Simulation summary

Ga2O6Sr3 (No. 14) by HSE -> calculated E_g 4.28 eV
Sr2PbO4-type Cd2O4Sn, neutral missing cadmium atom (v_Cd) by r²SCAN -> M_tot(with vacancy) − M_tot(pristine) 1.96 Bohr magnetons
pyroxmangite (MnSiO3) (P-1), (01-1) surface by r2SCAN+U -> ionisation energy 5.84 eV
AcAs5(110) surface (No. 11) by r²SCAN -> E_surf 0.43 J m⁻²
CuAu-type As2GaIn by HSE -> cell volume per atom 25.6 Å3/atom
Ag2InMg(110) surface (No. 225) by BEEF-vdW, on RPBE's structures -> BEEF-vdW adsorption energy of COOH -0.51 eV, BEEF-vdW adsorption energy of COOH relative to that of HCOO 1.71 eV, BEEF-vdW adsorption energy of HCOO -2.22 eV
MgSn2O5 (Cmcm), neutral O vacancy, O-rich by r²SCAN -> E_form 4.02 eV
Au5Co4 (No. 139) by r²SCAN (remark: the magnetic order is undecided) -> net magnetic moment μ 0.00 μB per atom
Ba2O8Sn3 (No. 12) by r2SCANh -> formation energy from the elements -2.27 eV per atom
As7In8MoS32 (No. 82) by r2SCAN+rVV10 -> formation energy from the elements -0.33 eV per atom
OSe3Te (No. 1), tin at the tellurium position (Sn_Te) by the study of a defect (r2SCAN+rVV10, against HSE06's band edges) -> defect formation energy E_f (E_F at midgap, most favorable chemical potentials) 1.40 eV
Sc2RuSi2 (C2/m), compare: mixture by BEEF-vdW -> E_f (BEEF-vdW) -0.855 eV per atom, formation energy uncertainty from the BEEF-vdW ensemble 0.103 eV per atom, spread in the energy relative to the mixture of competing phases 28 meV/atom, share of ensemble functionals that energetically favor it over the mixture of competing phases 27 %
Ir3Se8 (R-3), (02-21) surface by PET-MAD -> adsorption energy of intact H2 from a machine-learned potential, with geometries optimized by the same potential -0.26 eV
Co5Al3 (Cmmm) by r²SCAN -> root-mean-square Fermi speed ⟨v_F²⟩^(1/2) 6.79 10⁵ m/s, plasma frequency along the a axis 4.68 eV, plasma frequency along the b axis 4.34 eV, ω_p (E ∥ c) 4.97 eV
Mg2MoO5 (No. 12) by HSE -> calculated E_g 4.33 eV
Ba4Sr2Gd2Co4O15 (Cc) by r2SCAN+U -> density 6.30 g cm⁻³, E_compound − E_competing phases -24 meV/atom